Calculated properties

r2SCAN+rVV10 run on amorphous H50Si20C15N15 at 2.210 g/cm³ (remark: a learned potential made the glass) finished: Young's modulus = 118 GPa, mean bond length = 1.787 Å, formation energy = -0.293 eV/atom, pressure = 9.5 GPa